TiAlN (I-4m2), neutral Ti vacancy, 30-atom cell by HSEsol (remark: doubtful: the average over energy may be far from the value at the Fermi level itself, and can even change the other way) -> density of states within about 0.4 eV of the Fermi level 0.346 states/eV per atom
Ni<sub>2</sub>Cu<sub>7</sub> (P-31m) by HISS -> density of states within about 0.4 eV of the Fermi level 0.287 states/eV per atom
Mn<sub>12</sub>Si<sub>3</sub>Ge (Pm-3m) by r2SCAN+rVV10 (remark: doubtful: the cell isn't fully relaxed) -> volume 11 Å³ per atom
LaNiAgSi<sub>2</sub> (P4/nmm) by HISS -> calculated band gap 0.0 eV
TiCo<sub>2</sub>NiSi<sub>2</sub> (P2<sub>1</sub>/m) by DFT (PBEsol) (remark: without LO-TO splitting) -> highest zone-center phonon frequency 454 cm⁻¹
CaTeO<sub>4</sub> (P2/c), Sc-for-Ca substitution (ScCa), 1 in 8 by HSE06 hybrid DFT -> calculated widest gap near the Fermi level 3.585 eV, calculated gap between filled and empty levels 0.000 eV
Ba<sub>2</sub>Mg<sub>2</sub>SiGe (Pmc2<sub>1</sub>) by r2SCAN meta-GGA -> density 4.180 g/cm³, mean distance to the nearest neighbour 3.023 Å, lattice constant a 4.788 Å, mean distance from Si to its 4 nearest neighbours 2.900 Å, mean distance from Ge to its 4 nearest neighbours 2.921 Å
TaWMo<sub>2</sub> (010) (Immm), 6.7 Å film by DFT-LDA -> work function 5.0 eV
Rh<sub>2</sub>Zn (001) (I4/mmm), 21.9 Å film by PET-OMAD-S (machine-learned potential) -> surface energy 2.8 J/m²
VIr<sub>8</sub>, (110)-cut slab, about 11 Å thick ({100} on the underlying cubic axes), with Co for the outermost Ir by HSE06 hybrid DFT (remark: doubtful: the result may owe much to the strain of another method's geometry) -> work function 3.4 eV
Ni<sub>12</sub>ZnSb<sub>3</sub> (P4/mmm) by AM05 -> density of states within about 0.4 eV of the Fermi level 0.792 states/eV per atom
MgLaNiAl, (110)-cut slab, about 8 Å thick (on the ordered crystal's own axes), with Tl for the outermost Al by HSE06 hybrid DFT -> density of states within about 0.2 eV of the Fermi level 0.583 states/eV per atom
half-Heusler TiIrAs (110), 10.4 Å film by r2SCAN meta-GGA -> work function 4.2 eV
MgScPdNi (F-43m), neutral Pd-on-Sc antisite (PdSc), 32-atom cell, from the pure elements by AM05 (remark: doubtful: it includes the strain energy of another functional's geometry) -> formation energy 1.0 eV
BaMg<sub>4</sub>In<sub>8</sub> (C2/m), neutral interstitial Mg (Mg<sub>i</sub>), 26-atom cell by DFT (PBEsol) (remark: doubtful) -> density of states within about 0.4 eV of the Fermi level 0.387 states/eV per atom
orthorhombic CaCl<sub>2</sub> (Pnnm), Y-for-Ca substitution (YCa), 1 in 8 by DFT-LDA -> calculated widest gap near the Fermi level 4.790 eV, calculated gap between filled and empty levels 0.000 eV [observed: undoped CaCl2 (Pnnm): band gap 10.5 eV (single crystal, XPS and quantum yield)]
MgZnO<sub>2</sub> (Pmm2) by CAM-B3LYP -> calculated widest gap near the Fermi level 6.609 eV, calculated gap between filled and empty levels 6.609 eV [observed: Mg0.5Zn0.5O (alloy): band gap 4.5 eV (film, metastable solid solution)]
BaCu2O2 (I41/amd), Ni substituting for Cu, 1 in 12 by mBEEF -> net spin moment of the cell 1 μB, largest spin moment on one atom 0.909 μB
LaAuGa<sub>2</sub> (R-3m), Ge-for-Ga substitution (GeGa), 1 in 16 by mBEEF -> density of states within about 0.4 eV of the Fermi level 0.431 states/eV per atom
KNa<sub>2</sub>YI<sub>6</sub> (R3), neutral vacancy on the Na sublattice (VNa) (site 1 of 2), 30-atom cell by DFT (PBEsol) -> net spin moment of the cell 0.967 μB, largest spin moment on one atom 0.109 μB
Ti<sub>7</sub>PtC<sub>5</sub> (R-3m), middle pair by HSE06 hybrid DFT (remark: doubtful: it includes the strain energy of another functional's geometry) -> interaction energy of the pair (negative for attraction) -0.568 eV
BaPbIn4O8 (P2/m) by r2SCAN meta-GGA -> volume 17 Å³ per atom
Ba<sub>2</sub>C<sub>2</sub>Br (C2/c) by DFT (PBEsol) -> formation energy -0.7 eV per atom
baddeleyite-type TiO2 (P21/c), (010) surface, 4.9 Å film by HSE06 hybrid DFT -> calculated smallest direct gap 4.448 eV [observed: bulk TiO2 (anatase, I41/amd): smallest direct gap 3.5 eV]
Ba2PI (R-3m), (11-20) surface, 11.7 Å film by vdW-DF-C09 (remark: doubtful: it includes the strain energy of another functional's geometry) -> surface energy 0.8 J/m²
Sc<sub>9</sub>ZrAl<sub>2</sub> (P4/mmm), Cd-for-Al substitution (CdAl), 1 in 4 by r2SCAN meta-GGA -> density of states within about 0.4 eV of the Fermi level 1.248 states/eV per atom
BaPtZn (P6<sub>3</sub>/mmc), neutral vacancy on the Ba sublattice (VBa), 24-atom cell by r2SCAN meta-GGA (remark: doubtful) -> density of states within about 0.4 eV of the Fermi level 0.294 states/eV per atom
MgMnCu2S4 (I-42m), (100) surface, 10.6 Å film by r2SCAN meta-GGA -> net magnetic moment 0.5 μB per atom
KMg<sub>2</sub>Cd<sub>2</sub>As<sub>3</sub> (R-3m) by HISS -> calculated smallest direct gap 1.132 eV
KNaZnO<sub>2</sub> (001) (C2/c), 8.9 Å film by r2SCAN meta-GGA -> surface energy 0.6 J/m²
Nb<sub>3</sub>Mo<sub>3</sub>PtAl (R3), Hg-for-Al substitution (HgAl), 1 in 4 by r2SCAN meta-GGA -> substitution energy 1.7 eV
CoNiCu<sub>2</sub> (C2/m) by r2SCAN meta-GGA -> density of states within about 0.4 eV of the Fermi level 0.814 states/eV per atom, spin polarisation near the Fermi level -60.72 %, largest spin moment on one atom 1.950 μB, energy of mixing from NiCu and CoCu in the Pmma structure 15.34 meV/atom